First-principles data

We ran r2SCAN+U on an O_{i} center in Fe2Sr3O6 (space group No. 167) and found that its O binding energy (one added atom) is -0.73 eV, its volume occupied by a single inserted O atom is 12.5 Å^3 and its change in total magnetization of the cell upon insertion of one O atom is 0.00 μB.
We ran r²SCAN on an O_{i} center in C54 NbSi2 (space group No. 70) and found that its O binding energy (one added atom) is 0.39 eV, its volume occupied by a single inserted O atom is 7.1 Å^3 and its change in total magnetization of the cell upon insertion of one O atom is 0.00 μB.
When an O_{i} center in CuLaO2 (space group No. 194) is calculated with r²SCAN, the O binding energy (one added atom) is 1.13 eV, the volume occupied by a single inserted O atom is 1.9 Å^3, the change in total magnetization of the cell upon insertion of one O atom is 2 μB and the absolute value of the volume change upon addition of a single oxygen atom is 1.9 Å^3.
When an O_{i} center in α-cristobalite SiO2 is calculated with r²SCAN, the O binding energy (one added atom) is -1.67 eV, the volume occupied by a single inserted O atom is 34.2 Å^3 and the change in total magnetization of the cell upon insertion of one O atom is 0.00 μB.
When interstitial O in Hf2Sn (space group Pnma) is calculated with r²SCAN, the O binding energy (one added atom) is 4.40 eV, the volume occupied by a single inserted O atom is 6.2 Å^3 and the change in total magnetization of the cell upon insertion of one O atom is 0.00 μB.
When an O_{i} center in Re3Nb5 (space group No. 229) is calculated with r²SCAN, the O binding energy (one added atom) is 1.70 eV, the volume occupied by a single inserted O atom is 7.8 Å^3 and the change in total magnetization of the cell upon insertion of one O atom is 0.00 μB.
We ran r2SCAN+U on an O_{i} center in Fe2Mn2Sr6O13 (space group No. 123) and found that its O binding energy (one added atom) is 0.63 eV, its volume occupied by a single inserted O atom is -1.3 Å^3, its change in total magnetization of the cell upon insertion of one O atom is 0.00 μB and its absolute value of the volume change upon addition of a single oxygen atom is 1.3 Å^3.
We ran r²SCAN on an O_{i} center in Ir3Os8Mn2Hf11 (space group No. 164) and found that its O binding energy (one added atom) is 2.99 eV, its volume occupied by a single inserted O atom is 6.8 Å^3 and its change in total magnetization of the cell upon insertion of one O atom is 0.06 μB.